VW3CN3 (Cm)
functional: DFT (PBEsol)
mean distance from the V site to its 4 nearest neighbours: 1.983 Å